Computed values

Compound  Symmetry  Case  Method  Remark  Result
Ga6P5Sb  Cm  -  hybrid DFT (HSE06)  -  theoretical smallest direct gap 1.429 eV
Fe5Pt2PdNi2  P4/mmm  (110) surface plane, 3.7 Å film  DFT (r2SCAN)  -  magnetic moment per atom 1.9 μB/atom
HfTi2NbN4  P4mm  neutral Ti-on-Nb antisite defect, 32-atom cell  optPBE-vdW  -  near-Fermi-level density of states (DOS, window half-width ≈ 0.4 eV) 0.433 states/eV per atom
BaMgAg  P4/nmm  -  DFT (r2SCAN)  -  lattice constant a 4.719 angstrom; c-axis length 8.614 angstrom; ρ_calc 4.665 g/cm³; average nearest-neighbour interatomic distance 3.107 angstrom; separation of the closest pair of atoms 2.887 angstrom
Rb2LaBiS4  P2/m  neutral S vacancy (next to 1 Bi and 2 La), 32-atom cell  DD-r²SCANH  -  theoretical widest gap in the density of states around E_F 2.122 eV; theoretical energy separation between the highest filled and lowest empty states 2.122 eV
W2S3Te  P2/m  2D sheet, 2 layers  HSE06+D3  -  cleavage energy E_cl 0.4 J m-2
YGaO3  C2/c  neutral Ga-on-Y antisite defect (site 1 of 2), 40-atom cell, from the pure elements  hybrid DFT (HSE06)  -  E_form 5.1 eV
CsCl-type zirconium cobalt  -  neutral Zr-on-Co antisite defect, 32-atom cell  PBEsol+DMFT  not the ground state  largest screened d-shell local moment in the paramagnetic phase 0.646 Bohr magnetons; largest instantaneous d-shell magnetic moment 1.536 Bohr magnetons